{"compound": "non-crystalline In-Ga oxide of metal composition In:Ga = 1:5", "system": "Ga atom (bonded to 4 O at 1.79 to 2.00 Å), defect-free, quenched sample 4", "method": "r2SCAN with semicore states", "remark": "such values missed their lab check; a learned potential made the glass", "⁷¹Ga QCC (C_Q) [MHz]": -29.3}
{"compound": "amorphous Ga-Zn oxide (Ga:Zn = 5:1)", "system": "Ga atom (bonded to 4 O; 2.80 Å from the defect) at an O vacancy with one H 2.4 Å away (charge -1; as H on metal; the missing O was bonded to 2 Ga and 1 Zn; the metals nearest to the vacant site are Ga at 1.5 Å, Zn at 1.7 Å, Ga at 2.1 Å, Ga at 2.6 Å and Ga at 2.9 Å)", "method": "LAK on r2SCAN geometries", "remark": "such values missed their lab check; a learned potential made the glass; metals trap two of the electrons", "⁷¹Ga QCC (C_Q) [MHz]": -22.9}
{"compound": "non-crystalline Ga-Zn oxide of metal composition Ga:Zn = 2:1", "system": "Ga atom (bonded to 4 O; 2.36 Å from the defect) at interstitial H (charge -1; as a hydroxyl; nearest metals Zn at 2.3 Å, Ga at 2.4 Å, Ga at 2.5 Å, Ga at 2.7 Å and Ga at 2.8 Å)", "method": "DFT (r2SCAN)", "remark": "such values missed their lab check; a learned potential made the glass; metals trap two of the electrons; includes a lasting rearrangement of the glass", "⁷¹Ga QCC (C_Q) [MHz]": -28.9, "asymmetry ηQ of the quadrupole coupling tensor": 0.16}
{"compound": "non-crystalline In-Ga oxide of metal composition In:Ga = 1:2", "system": "Ga atom (bonded to 4 O; 2.92 Å from the defect) at interstitial H (charge -1; as a hydroxyl; nearest metals Ga at 2.3 Å, Ga at 2.5 Å, In at 2.5 Å, Ga at 2.9 Å and In at 3.0 Å)", "method": "HSE06 on r2SCAN geometries", "remark": "such values missed their lab check; a learned potential made the glass; metals trap two of the electrons, and in HSE06 such forms are almost never as stable as charge +1; includes a lasting rearrangement of the glass", "⁷¹Ga QCC (C_Q) [MHz]": -14.4}
{"compound": "amorphous In-Ga-Zn oxide (In:Ga:Zn = 1:4:1)", "system": "Ga atom (bonded to 5 O; 3.49 Å from the defect) at an O vacancy holding two H (charge 0; as two H on metals; the missing O was bonded to 3 Ga and 1 Zn; nearest metals Ga at 1.7 Å, Ga at 2.0 Å, Ga at 2.4 Å, Zn at 2.7 Å and Ga at 3.5 Å)", "method": "DFT (r2SCAN)", "remark": "such values missed their lab check; a learned potential made the glass", "⁷¹Ga QCC (C_Q) [MHz]": 16.0, "asymmetry ηQ of the quadrupole coupling tensor": 0.76}
{"compound": "amorphous Ga-Zn oxide (Ga:Zn = 1:1)", "system": "Ga atom (bonded to 4 O; 3.38 Å from the defect) at interstitial H (charge -1; as H on metal; nearest metals Ga at 1.6 Å, Zn at 2.1 Å, Ga at 2.9 Å, Zn at 3.0 Å and Zn at 3.3 Å)", "method": "DFT (r2SCAN)", "remark": "such values missed their lab check; a learned potential made the glass; usually not the lowest form at this charge", "⁷¹Ga QCC (C_Q) [MHz]": 21.3, "asymmetry ηQ of the quadrupole coupling tensor": 0.73}
{"compound": "non-crystalline In-Ga oxide of metal composition In:Ga = 3:1", "system": "Ga atom (bonded to 5 O at 1.82 to 2.02 Å), defect-free, quenched sample 8", "method": "LAK on r2SCAN geometries", "remark": "such values missed their lab check; a learned potential made the glass; the sign means little, as η is near 1", "⁷¹Ga QCC (C_Q) [MHz]": 5.1}
{"compound": "amorphous multicomponent oxide with In, Ga and Zn cations in a mole ratio of 3:2:1", "system": "Ga atom (bonded to 4 O at 1.84 to 1.87 Å), defect-free, quenched sample 8", "method": "r2SCAN with semicore states", "remark": "such values missed their lab check; a learned potential made the glass", "⁷¹Ga QCC (C_Q) [MHz]": 9.9}